Within PBEsol, Mg2Ir3Ge in R-3m is found to have a ΔE_f of -0.31 eV per atom.
Within r2SCAN, Zn2H4C(CO3)2 in Cm is found to have a ΔE_f of -1.06 eV per atom.
CsHS in P4mm was studied in r2SCAN, where its ΔE_f equals -0.92 eV per atom. Experimentally, CsHS (Pm-3m) has a formation enthalpy of -263.2 kJ/mol.
Within r²SCAN+rVV10, TaTe4 in P4/ncc is found to have a ΔE_f of -0.30 eV per atom.
In5Cr3O12 in I213 was studied in HSE06, where its ΔE_f equals -1.84 eV per atom.
Na3As7 in R3m was studied in r²SCAN+rVV10, where its ΔE_f equals -0.28 eV per atom.
Within r²SCAN+rVV10, SnTe2 in I4/mcm is found to have a ΔE_f of -0.11 eV per atom.
TaWO5(OH) in P1 was studied in r²SCAN+rVV10, where its ΔE_f equals -2.41 eV per atom.
Within r2SCAN, HoAl3SiC4 in P3m1 is found to have a ΔE_f of -0.34 eV per atom.
CaY2Te3 in Immm was studied in PBEsol, where its ΔE_f equals -1.46 eV per atom.
K3BaSbTe in P-6m2 was studied in r²SCAN+rVV10, where its ΔE_f equals -1.09 eV per atom.
AgAu5 in P4/mmm was studied in r2SCAN, where its ΔE_f equals -0.03 eV per atom.
Within r2SCAN, La6PbSn in Fm-3m is found to have a ΔE_f of -0.52 eV per atom.
Within PBEsol, Tl2PdTe3 in P-3m1 is found to have a ΔE_f of -0.25 eV per atom.
Within PBEsol, SrMg3Hg in P4/nmm is found to have a ΔE_f of -0.28 eV per atom.
Within r2SCAN, Ti2CS in P63/mmc is found to have a ΔE_f of -1.43 eV per atom.
LiPt in Pm-3m was studied in r2SCAN, where its ΔE_f equals -0.51 eV per atom.
Within r2SCAN, α-AgVO3 is found to have a ΔE_f of -1.85 eV per atom.
Li3BeTeCl3 in R3m was studied in r²SCAN+rVV10, where its ΔE_f equals -1.56 eV per atom.
AgBa2PF2 in P63/mmc was studied in BEEF-vdW, where its ΔE_f equals -2.31 eV per atom.
KBaVO4 in Pnma was studied in r2SCAN, where its ΔE_f equals -2.89 eV per atom.
Within r²SCAN+rVV10, Ge3Br2Cl4 in P-1 is found to have a ΔE_f of -0.79 eV per atom.
Within r²SCAN+rVV10, Ca2CuAlC2 in Ibam is found to have a ΔE_f of 0.11 eV per atom.
Br in Cmcm was studied in rev-vdW-DF2, where its ΔE_f equals -0.02 eV per atom.